Compound & Space group & Theory & Result \\
\hline
C4H8N2O4 & Pbca & r²SCAN+rVV10 & computed minimum direct band gap 5.16 eV \\
As3Rb4 & Cmcm & r²SCAN+rVV10 & average atomic basin volume of rubidium from Bader analysis 31.0 Å3; average atomic basin volume of arsenic from Bader analysis 42.6 Å3 \\
Mn2InO5 & Pbam & r²SCAN+U & K/μ 2.58; longitudinal speed of sound 6.41 km s⁻¹; S-wave velocity VS 3.24 km s⁻¹; vm 3.63 km s⁻¹; Debye temperature TD 490 K; minimum lattice thermal conductivity 1.5 W m-1 K-1 \\
BiGe5Te4 & I4/mmm & r²SCAN+rVV10 & electronic density of states at the Fermi level N(EF) 0.23 per eV per atom \\